Within transition-state theory on PBEsol with r2SCAN+rVV10's prefactor, a single Cu adatom at a triangular-microfacet step edge (B step) on the (0001) face of Mg (remark: the same calculation in r2SCAN+rVV10 missed its lab check on barriers; the adatom is metastable, as it's lower once it enters or rearranges the surface; the prefactor is assumed, and may be tenfold off; only a scale, as the barrier is under 3 kT) is found to have a step-edge exchange rate per path for adatom descent at 25 °C of 2e+12 s⁻¹, a step-edge exchange rate per path for adatom descent at 100 °C of 2e+12 s⁻¹, a step-edge exchange rate per path for adatom descent at 250 °C of 2.1e+12 s⁻¹ and a step-edge exchange rate per path for adatom descent at 400 °C of 2.1e+12 s⁻¹.
a single Bi adatom at an A step (with a square microfacet) of Pt(111) was studied in transition-state theory on PBEsol (remark: the same calculation in r2SCAN+rVV10 missed its lab check on barriers; the prefactor is assumed, and may be tenfold off), where its step-edge exchange rate per path for adatom descent at 25 °C equals 9.7 s⁻¹, its step-edge exchange rate per path for adatom descent at 100 °C equals 1800 s⁻¹, its step-edge exchange rate per path for adatom descent at 250 °C equals 650000 s⁻¹ and its step-edge exchange rate per path for adatom descent at 400 °C equals 1.7e+07 s⁻¹.